Relaxed structures from a DFT study of Cu on Ga's site at the As core of the Frank partial of vacancy type in GaAs (F-43m)

They can include metastable forms and reference structures, such as a clean host or a free molecule. Learned potentials proposed many of the starting structures, and made any amorphous part.

The defect in the dipole's cell (As308CuGa307, charge +2, net moment 1.1 μB), relaxed in r2SCAN:
616
Lattice="21.3215 -21.2769 -1.8854 20.0624 21.2769 1.9412 0 0 16.0337" pbc="T T T"
As 23.962 -11.874 0.048
Ga 26.282 -11.047 0.022
As 26.283 -8.588 0.03
Ga 21.694 -7.75 0.049
Ga 28.533 -7.631 -0.001
As 33.069 -7.476 0.03
Ga 7.856 -6.634 0.042
As 21.702 -5.304 0.047
As 28.505 -5.219 0.018
Ga 24.005 -4.543 0.037
As 7.898 -4.167 0.03
Ga 30.55 -3.895 0.031
As 35.273 -3.738 0.049
Ga 10.26 -3.612 -0.038
Ga 3.335 -2.956 0.03
As 24.105 -2.109 0.033
Ga 29.543 -1.702 0.033
Ga 26.37 -1.225 0.018
As 3.474 -0.475 0.043
As 37.703 -0.352 0.049
As 19.097 -18.335 0.092
Ga 21.483 -17.575 0.094
As 21.577 -15.111 0.072
Ga 23.936 -14.338 0.055
Ga 16.943 -14.089 0.073
As 16.992 -11.62 0.062
Ga 19.341 -10.941 0.061
Ga 12.43 -10.396 0.076
As 19.37 -8.489 0.056
As 12.44 -7.939 0.085
Ga 14.813 -7.392 0.061
Ga 35.268 -6.266 0.051
As 14.848 -4.963 0.065
Ga 17.193 -4.324 0.066
Ga 37.63 -2.848 0.055
As 17.255 -1.905 0.086
Ga 19.573 -1.168 0.069
Ga 12.609 -0.578 0.084
Cu 11.048 3.961 0.394
As 12.58 1.803 0.891
Ga 9.546 7.435 1.73
As 9.566 9.933 1.846
Ga 7.424 3.559 1.948
As 7.386 6.139 1.926
As 14.106 7.664 1.946
Ga 11.681 11.303 1.906
Ga 27.466 -14.303 2.007
As 27.473 -11.802 2.027
Ga 29.696 -10.665 1.971
As 29.763 -8.194 2.012
Ga 25.143 -7.771 2.036
Ga 31.886 -6.802 2.032
As 25.142 -5.318 2.041
Ga 27.403 -4.398 2.022
As 31.884 -4.282 2.035
Ga 13.718 -4.099 2.048
As 4.486 -3.838 2.031
Ga 6.87 -3.171 2.036
Ga 34.051 -2.934 2.045
As 27.726 -1.965 2.028
As 13.694 -1.691 2.03
Ga 23.01 -1.248 2.047
As 7.133 -0.67 2.022
As 34.064 -0.305 2.04
Ga 4.788 0.316 2.021
Ga 31.877 0.994 2.029
As 23.019 1.18 2.041
Ga 25.322 1.954 2.03
As 4.985 2.811 2.008
As 32.157 3.479 2.021
Ga 34.541 4.037 2.023
As 25.317 4.363 2.021
As 18.54 4.537 2.036
Ga 27.661 4.933 2.018
Ga 20.836 5.315 2.022
As 34.649 6.526 2.011
As 27.731 7.367 2.003
As 20.852 7.751 1.995
Ga 30.11 7.87 2.007
Ga 23.168 8.488 1.996
Ga 16.348 8.594 1.975
As 30.123 10.329 1.998
As 23.187 10.93 1.982
As 16.309 11.031 1.956
Ga 25.527 11.61 1.988
Ga 18.613 11.873 1.966
As 25.555 14.057 1.977
As 18.63 14.326 1.956
Ga 20.969 15.108 1.966
As 21.03 17.566 1.958
As 22.676 -18.402 2.098
Ga 17.93 -17.479 2.093
As 25.12 -15.148 2.058
As 18.056 -14.997 2.08
Ga 20.418 -14.269 2.075
As 20.47 -11.804 2.067
As 13.544 -11.328 2.07
Ga 22.808 -11.041 2.053
Ga 15.899 -10.713 2.074
As 22.831 -8.582 2.053
As 15.92 -8.264 2.074
As 8.953 -7.559 2.053
Ga 18.269 -7.62 2.066
Ga 11.304 -6.959 2.059
As 18.296 -5.183 2.068
As 11.313 -4.472 2.059
Ga 20.613 -4.454 2.059
As 20.702 -2.017 2.059
Ga 16.086 -1.07 2.066
Ga 38.94 0.461 2.051
As 16.267 1.323 2.064
Ga 18.54 2.111 2.052
Ga 13.971 5.282 2.19
As 11.573 4.76 2.688
As 12.773 1.521 3.379
As 10.846 6.906 3.713
Ga 12.899 8.287 3.922
As 12.89 10.716 3.932
As 15.142 14.253 3.945
As 17.492 17.602 3.949
As 19.955 20.88 3.948
Ga 26.273 -11.046 4.034
As 26.278 -8.587 4.041
As 12.443 -7.926 4.042
Ga 28.516 -7.606 4.013
As 33.066 -7.463 4.043
As 28.496 -5.203 4.03
Ga 30.55 -3.893 4.037
As 35.272 -3.733 4.049
Ga 3.338 -2.957 4.026
As 17.255 -1.902 4.048
Ga 29.542 -1.702 4.017
Ga 19.572 -1.163 4.047
Ga 26.374 -1.235 4.05
As 3.48 -0.474 3.999
Ga 1.146 0.402 3.995
As 30.537 0.495 4.039
Ga 35.355 0.52 4.036
Ga 21.891 2.026 4.037
Ga 15.094 2.129 4.003
As 35.612 3.054 4.032
Ga 3.749 3.652 3.979
As 28.743 4.119 4.042
As 21.931 4.46 4.029
Ga 31.13 4.481 4.038
Ga 24.239 5.2 4.037
As 31.212 6.942 4.017
Ga 33.577 7.487 4.02
As 24.282 7.63 4
As 17.452 7.791 3.996
Ga 26.621 8.283 3.986
Ga 19.75 8.598 4.003
As 26.643 10.717 3.985
As 19.75 11.042 3.977
Ga 29.017 11.258 3.999
Ga 15.129 11.778 3.955
Ga 22.076 11.804 3.984
As 22.111 14.257 3.972
Ga 24.463 14.97 3.982
Ga 17.46 15.134 3.957
Ga 19.859 18.404 3.957
As 19.099 -18.335 4.099
Ga 21.484 -17.576 4.099
As 21.577 -15.112 4.081
Ga 23.934 -14.339 4.066
Ga 16.943 -14.093 4.087
As 23.957 -11.875 4.058
As 16.994 -11.623 4.084
Ga 19.344 -10.941 4.075
Ga 12.437 -10.383 4.058
As 19.372 -8.488 4.075
Ga 21.699 -7.752 4.063
Ga 14.809 -7.36 4.076
Ga 7.852 -6.632 4.058
Ga 35.268 -6.259 4.057
As 21.706 -5.305 4.067
As 14.834 -4.92 4.073
Ga 24.011 -4.548 4.053
Ga 17.189 -4.321 4.068
As 7.887 -4.161 4.061
Ga 37.629 -2.845 4.062
As 24.106 -2.113 4.059
Ga 12.679 -0.805 4.072
As 37.701 -0.349 4.053
Ga 8.211 0.104 4.132
As 26.407 1.148 4.05
As 19.595 1.268 4.067
As 8.553 2.596 4.057
As 15.209 4.511 4.104
Ga 17.471 5.364 4.054
Ga 10.255 -3.644 4.162
Ga 11.026 3.001 4.29
As 10.328 -1.217 4.776
Ga 28.621 1.828 4.802
Ga 9.515 7.372 5.783
As 9.58 9.899 5.83
As 7.331 6.156 5.898
Ga 11.677 11.318 5.927
Ga 27.473 -14.304 6.046
As 27.478 -11.802 6.036
Ga 29.7 -10.663 5.961
As 29.766 -8.19 6.006
Ga 31.882 -6.784 6.041
Ga 27.413 -4.404 6.048
As 31.881 -4.266 6.046
As 4.456 -3.844 6.038
As 27.75 -1.971 6.048
As 34.125 -0.333 6.049
Ga 4.645 0.343 6.024
Ga 31.936 0.873 6.04
Ga 25.226 1.914 6.042
As 4.938 2.825 5.995
As 32.155 3.415 6.031
Ga 7.353 3.612 6.007
Ga 34.527 4.028 6.036
As 25.352 4.344 6.025
Ga 27.683 5.064 6.023
Ga 20.848 5.309 6.04
As 34.649 6.519 6.027
As 13.995 7.519 5.956
As 27.717 7.464 6.011
As 20.876 7.748 6
Ga 30.113 7.889 6.014
Ga 16.26 8.522 5.989
Ga 23.186 8.493 6.003
As 30.131 10.344 6.006
As 23.193 10.932 5.99
As 16.279 10.983 5.965
Ga 25.536 11.594 5.996
Ga 18.592 11.849 5.977
As 25.557 14.045 5.988
As 18.619 14.31 5.964
Ga 20.962 15.101 5.972
As 21.029 17.562 5.962
As 22.672 -18.401 6.109
Ga 17.933 -17.481 6.102
As 25.123 -15.144 6.074
As 18.059 -15 6.092
Ga 20.421 -14.27 6.087
As 20.475 -11.805 6.079
As 13.534 -11.3 6.078
Ga 22.812 -11.043 6.068
Ga 15.891 -10.696 6.087
As 22.837 -8.584 6.066
As 15.905 -8.239 6.092
Ga 25.149 -7.772 6.053
As 8.968 -7.566 6.059
Ga 18.258 -7.609 6.079
Ga 11.351 -7.08 6.072
As 25.149 -5.32 6.057
As 18.274 -5.171 6.084
As 11.401 -4.651 6.074
Ga 20.595 -4.449 6.069
Ga 13.74 -4.016 6.078
Ga 6.82 -3.164 6.061
Ga 34.066 -2.945 6.054
As 20.65 -2.013 6.074
As 13.866 -1.577 6.057
Ga 22.97 -1.254 6.059
Ga 16.216 -1.037 6.066
As 6.904 -0.633 6.079
Ga 38.948 0.46 6.058
As 22.941 1.174 6.057
As 16.143 1.366 6.071
Ga 18.458 2.121 6.054
As 18.553 4.546 6.067
Ga 14.018 5.079 6.131
As 12.053 3.518 6.506
As 10.355 -1.182 7.3
Ga 28.622 1.831 7.275
As 10.661 6.929 7.837
Ga 12.668 -0.497 7.899
Ga 12.832 8.213 7.946
As 12.868 10.67 7.936
Ga 28.543 -7.641 8.041
As 28.513 -5.227 8.049
As 7.904 -4.161 8.042
Ga 10.262 -3.605 7.971
Ga 3.34 -2.951 8.044
Ga 26.369 -1.228 8.038
Ga 8.315 0.211 7.952
Ga 1.144 0.403 8.032
As 30.536 0.495 8.04
As 26.407 1.154 8.032
As 35.615 3.051 8.039
Ga 3.741 3.659 7.994
As 28.742 4.128 8.012
As 21.945 4.458 8.042
Ga 31.131 4.486 8.018
Ga 24.249 5.198 8.015
As 31.214 6.948 8.018
Ga 33.575 7.506 8.025
As 24.282 7.629 8.013
As 17.474 7.81 7.985
Ga 26.621 8.281 8.032
Ga 19.77 8.607 7.994
As 26.642 10.715 8.011
As 19.757 11.048 7.982
Ga 29.014 11.255 8.009
Ga 15.109 11.765 7.959
Ga 22.081 11.806 7.99
As 15.134 14.248 7.952
As 22.108 14.257 7.98
Ga 24.456 14.966 7.986
Ga 17.456 15.133 7.964
As 17.494 17.604 7.955
Ga 19.866 18.408 7.963
As 19.98 20.885 7.954
As 19.099 -18.336 8.109
Ga 21.485 -17.574 8.112
As 21.581 -15.111 8.093
Ga 23.94 -14.337 8.085
Ga 16.945 -14.088 8.094
As 23.968 -11.875 8.072
As 16.995 -11.617 8.087
Ga 26.289 -11.049 8.056
Ga 19.344 -10.938 8.082
Ga 12.433 -10.383 8.094
As 26.29 -8.591 8.056
As 19.371 -8.485 8.08
As 12.439 -7.922 8.105
Ga 21.697 -7.75 8.069
As 33.062 -7.454 8.05
Ga 14.795 -7.32 8.097
Ga 7.862 -6.631 8.057
Ga 35.267 -6.258 8.069
As 21.701 -5.302 8.07
As 14.808 -4.863 8.116
Ga 24.006 -4.544 8.058
Ga 17.173 -4.297 8.089
Ga 30.554 -3.895 8.058
As 35.273 -3.733 8.066
Ga 37.631 -2.846 8.072
As 24.101 -2.109 8.057
As 17.216 -1.875 8.12
Ga 29.544 -1.704 8.058
Ga 19.545 -1.154 8.092
As 3.48 -0.467 8.053
As 37.703 -0.35 8.065
Ga 35.357 0.518 8.062
As 19.554 1.276 8.072
Ga 21.863 2.025 8.066
Ga 15.051 2.144 8.117
As 8.542 2.853 8.055
As 15.216 4.537 8.146
Ga 17.473 5.393 8.078
Ga 10.58 4.476 8.199
As 12.65 1.902 8.327
Ga 9.443 7.584 9.826
As 14.105 7.661 9.938
As 9.52 10.034 9.899
Ga 11.677 11.334 9.932
Ga 27.406 -4.398 10.045
As 4.493 -3.828 10.046
Ga 6.88 -3.165 10.046
As 27.728 -1.965 10.048
As 7.154 -0.649 10.027
Ga 4.788 0.318 10.032
Ga 31.879 0.994 10.046
Ga 25.307 1.956 10.046
As 4.92 2.821 10.02
As 32.158 3.479 10.038
Ga 7.294 3.63 10.023
Ga 34.543 4.037 10.041
As 25.315 4.365 10.041
Ga 27.66 4.935 10.037
Ga 20.865 5.318 10.046
As 7.335 6.195 9.96
As 34.651 6.527 10.03
As 27.733 7.371 10.021
As 20.863 7.756 10.011
Ga 30.112 7.875 10.024
Ga 23.177 8.493 10.013
Ga 16.354 8.6 9.981
As 30.127 10.336 10.016
As 23.194 10.935 9.999
As 16.308 11.037 9.967
Ga 25.533 11.615 10.004
Ga 18.616 11.878 9.982
As 25.56 14.062 9.993
As 18.632 14.331 9.972
Ga 20.972 15.113 9.982
As 21.033 17.571 9.974
As 22.669 -18.404 10.123
Ga 17.934 -17.483 10.111
As 25.121 -15.149 10.095
As 18.059 -15.001 10.097
Ga 20.421 -14.272 10.097
Ga 27.468 -14.303 10.087
As 20.474 -11.807 10.085
As 27.476 -11.803 10.072
As 13.544 -11.32 10.086
Ga 22.811 -11.044 10.076
Ga 15.894 -10.693 10.089
Ga 29.704 -10.679 10.075
As 22.834 -8.585 10.071
As 15.911 -8.234 10.088
As 29.769 -8.204 10.069
Ga 25.146 -7.772 10.059
Ga 18.264 -7.603 10.083
As 8.963 -7.542 10.07
Ga 11.313 -6.927 10.078
Ga 31.889 -6.806 10.069
As 25.145 -5.32 10.059
As 18.281 -5.163 10.088
As 11.31 -4.43 10.081
Ga 20.601 -4.444 10.075
As 31.887 -4.286 10.061
Ga 13.678 -3.895 10.098
Ga 34.052 -2.936 10.066
As 20.679 -2.006 10.079
As 13.585 -1.419 10.104
Ga 22.993 -1.243 10.064
Ga 16.032 -1.027 10.107
As 34.065 -0.305 10.058
Ga 38.941 0.461 10.067
As 22.997 1.185 10.062
As 16.172 1.363 10.116
Ga 18.474 2.12 10.087
As 18.576 4.546 10.066
Ga 14.048 5.271 10.142
As 11.6 4.787 10.488
As 10.856 6.878 11.672
Ga 12.901 8.286 11.917
As 12.888 10.716 11.94
Ga 3.339 -2.956 12.044
Ga 29.543 -1.701 12.039
As 3.482 -0.474 12.013
Ga 1.145 0.401 12.011
As 35.615 3.052 12.049
Ga 3.735 3.653 12.029
As 31.214 6.946 12.033
Ga 33.579 7.492 12.036
As 24.284 7.633 12.019
As 17.464 7.815 12.007
Ga 26.624 8.289 12.004
Ga 19.761 8.612 12.015
As 26.649 10.725 12.003
As 19.757 11.054 11.993
Ga 29.024 11.27 12.016
Ga 15.128 11.78 11.97
Ga 22.083 11.812 11.999
As 15.142 14.255 11.961
As 22.117 14.265 11.989
Ga 24.469 14.977 11.998
Ga 17.461 15.136 11.973
As 17.493 17.603 11.965
Ga 19.861 18.405 11.973
As 19.956 20.882 11.963
As 19.1 -18.338 12.12
Ga 21.486 -17.579 12.127
As 21.577 -15.116 12.104
Ga 23.935 -14.344 12.1
Ga 16.942 -14.095 12.098
As 23.956 -11.878 12.083
As 16.994 -11.625 12.088
Ga 26.271 -11.048 12.07
Ga 19.342 -10.941 12.087
Ga 12.439 -10.373 12.074
As 26.276 -8.588 12.066
As 19.371 -8.488 12.083
As 12.44 -7.912 12.058
Ga 21.697 -7.751 12.075
Ga 28.512 -7.601 12.051
As 33.076 -7.49 12.067
Ga 14.796 -7.311 12.079
Ga 7.852 -6.629 12.075
Ga 35.27 -6.268 12.078
As 21.704 -5.304 12.075
As 28.496 -5.2 12.055
As 14.806 -4.853 12.08
Ga 24.008 -4.545 12.064
Ga 17.173 -4.296 12.09
As 7.883 -4.157 12.08
Ga 30.551 -3.892 12.06
As 35.274 -3.739 12.068
Ga 37.63 -2.847 12.08
As 24.103 -2.11 12.067
As 17.218 -1.873 12.079
Ga 26.37 -1.229 12.06
Ga 19.545 -1.149 12.068
As 37.702 -0.351 12.07
As 30.539 0.495 12.054
Ga 35.356 0.519 12.053
As 26.409 1.153 12.058
As 19.553 1.282 12.098
Ga 21.862 2.029 12.058
Ga 15.077 2.197 12.116
As 8.412 2.61 12.053
Ga 10.783 3.211 12.094
As 28.744 4.123 12.059
As 21.931 4.463 12.063
Ga 31.132 4.484 12.054
As 15.238 4.568 12.106
Ga 24.239 5.202 12.062
Ga 17.5 5.394 12.065
Ga 10.247 -3.634 12.191
Ga 8.201 0.095 12.163
Ga 12.646 -0.666 12.338
As 12.702 1.769 12.521
As 10.303 -1.22 12.847
Ga 28.624 1.83 12.813
As 7.376 6.107 13.944
Ga 9.65 7.176 13.904
As 9.638 9.777 13.885
Ga 29.727 -10.707 13.976
As 29.774 -8.222 14.021
Ga 4.634 0.334 14.047
Ga 25.23 1.916 14.049
As 4.94 2.811 14.028
As 32.156 3.416 14.046
As 25.355 4.347 14.046
Ga 27.685 5.068 14.041
As 34.648 6.519 14.042
As 27.718 7.467 14.028
As 14.012 7.571 13.956
As 20.868 7.748 14.019
Ga 30.115 7.894 14.031
Ga 16.272 8.544 13.999
Ga 23.181 8.492 14.021
As 30.134 10.351 14.023
As 23.192 10.932 14.006
As 16.287 10.998 13.979
Ga 11.685 11.279 13.958
Ga 25.535 11.595 14.012
Ga 18.597 11.857 13.993
As 25.557 14.046 14.005
As 18.623 14.316 13.981
Ga 20.964 15.104 13.989
As 21.031 17.564 13.978
As 22.682 -18.404 14.135
Ga 17.93 -17.482 14.119
As 25.141 -15.154 14.095
As 18.054 -15.001 14.105
Ga 20.415 -14.271 14.103
Ga 27.506 -14.328 14.071
As 20.469 -11.807 14.092
As 27.489 -11.819 14.055
As 13.533 -11.301 14.091
Ga 22.804 -11.041 14.083
Ga 15.892 -10.704 14.086
As 22.831 -8.583 14.079
As 15.908 -8.25 14.074
Ga 25.14 -7.766 14.067
As 8.965 -7.565 14.077
Ga 18.259 -7.614 14.086
Ga 11.349 -7.08 14.093
Ga 31.885 -6.803 14.057
As 25.144 -5.315 14.068
As 18.279 -5.176 14.084
As 11.398 -4.652 14.097
Ga 20.597 -4.45 14.077
Ga 27.403 -4.389 14.06
As 31.885 -4.28 14.063
Ga 13.74 -4.021 14.133
As 4.448 -3.852 14.058
Ga 6.809 -3.172 14.079
Ga 34.067 -2.951 14.071
As 20.655 -2.015 14.076
As 27.746 -1.959 14.058
Ga 22.973 -1.253 14.067
Ga 16.197 -1.017 14.118
As 6.884 -0.652 14.098
As 34.126 -0.336 14.065
Ga 38.95 0.457 14.076
Ga 31.938 0.873 14.056
As 22.947 1.174 14.06
Ga 18.436 2.123 14.114
Ga 7.373 3.563 14.13
Ga 34.528 4.027 14.051
As 18.523 4.55 14.101
Ga 13.962 5.142 14.07
Ga 20.826 5.309 14.068
As 13.855 -1.588 14.221
As 16.11 1.389 14.178
As 11.953 3.674 14.195
Ga 28.624 1.832 15.285
As 10.305 -1.175 15.371
As 10.889 6.529 15.906
Ga 8.242 0.247 15.985
As 26.41 1.156 16.043
Ga 3.761 3.644 16.031
As 28.744 4.128 16.028
Ga 31.132 4.485 16.034
Ga 24.243 5.199 16.033
As 31.214 6.947 16.033
Ga 33.575 7.505 16.039
As 24.279 7.629 16.031
As 17.45 7.793 16.004
Ga 12.817 8.148 15.973
Ga 26.619 8.281 16.049
Ga 19.748 8.593 16.012
As 12.881 10.626 15.958
As 26.64 10.714 16.028
As 19.748 11.038 15.999
Ga 29.012 11.256 16.026
Ga 15.107 11.75 15.979
Ga 22.073 11.798 16.007
As 15.137 14.237 15.971
As 22.102 14.25 15.997
Ga 24.45 14.959 16.003
Ga 17.456 15.13 15.982
As 17.494 17.601 15.973
Ga 19.866 18.406 15.981
As 19.981 20.883 15.972
Ga 1.144 0.401 16.052
As 30.536 0.496 16.054
Ga 35.356 0.517 16.078
As 19.601 1.263 16.079
Ga 21.895 2.023 16.076
As 8.706 2.738 16.055
As 35.613 3.049 16.056
As 21.939 4.457 16.061
Ga 17.374 5.367 16.096
Ga 14.966 2.157 16.243
As 15.075 4.554 16.159
